First-principles data

Compound, Space group, System, lab value, Theory, Remark, Result
BiIn₂Se, P4/mmm, -, -, PET-OMat-S (machine-learned potential), -, cell volume per atom 29.1 A^3/atom
Zr2Nb2Ge3, C2/m, -, -, HSE06, -, electronic DOS in a window of about ±0.2 eV centered on the Fermi energy 0.334 states/eV per atom
L10 CuAu, -, "under biaxial strain of -4.5% in the (100) plane, other dimensions fixed", -, LDA, -, electronic DOS in a window of about ±0.2 eV centered on the Fermi energy 0.277 states/eV per atom; Fermi-surface average of v_F 11.29 10⁵ m/s
Pt₅Mo₃, P4/mmm, -, -, vdW-DF3-opt1, -, cell volume per atom 15.1 A^3/atom
ordered Hf₀.₂₅Zr₀.₂₅Ti₁.₅Mn, I4/mmm, under 10 GPa pressure, -, HSE06, -, calculated band gap 0.00 eV
Tl₆Zr, Fm3̄m, using the ZrIn₆ cell parameters, -, r2SCAN, -, average nearest-neighbor distance 3.149 Å; average distance from the Tl site to its 10 nearest neighbors 3.149 Å
c-ZrO₂, -, -, "ZrO2 (α, P21/c): formation enthalpy -1097.5 kJ/mol (298 K)", TPSS, doubtful: it includes the strain energy of another functional's geometry, E_f -3.47 eV per atom
CrCdKBr₆, P312, -, -, PBEsol, -, net magnetic moment μ 0.33 μ_B/atom
Ag₂Pd₅Te, I4mm, -, -, SevenNet-0 (machine-learned potential), without LO-TO splitting, highest phonon wavenumber at q = 0 (without LO–TO splitting) 186 1/cm
ordered RbO₄I₀.₅Br₀.₅, I4̄m2, under 10 GPa pressure, -, HSEsol, -, calculated band gap 4.64 eV
CoOsZr₂, R3̄m, -, -, HISS, not the ground state, net magnetic moment μ 0.00 μ_B/atom
B₂Al₃P₅, R3m, -, -, mBJ, -, hole effective mass (harmonic mean over directions) 0.411 m_0
ordered KTa₀.₅Nb₀.₅O₃, Cm, uniaxial strain ε = -1% along [001], unstrained KTa0.5Nb0.5O3 (alloy): band gap 3.6 eV, DD-r²SCANH, -, calculated band gap 4.19 eV
ordered Mg₀.₈Zn₀.₂Se₀.₂Te₀.₈, Cm, biaxially strained by +2.25% in the (001) plane, -, SevenNet-l3i5+D3(BJ) (machine-learned potential), -, elastic strain energy 4.753 meV atom⁻¹; mean in-plane stress (negative in compression) 1.095 GPa
TiHfAs, P6̄2m, -, -, PBEsol+DMFT, -, maximum long-time d-shell magnetic moment in the paramagnetic phase 0.215 μ_B; max. d-shell μ_inst 1.647 μ_B; quasi-particle mass in units of the bare band mass 1.160
Ir7RhNi2, P3m1, -, -, optB86b-vdW, "doubtful: the average over energy may be far from the value at the Fermi level itself, and can even change the other way", electronic DOS in a window of about ±0.2 eV centered on the Fermi energy 1.408 states/eV per atom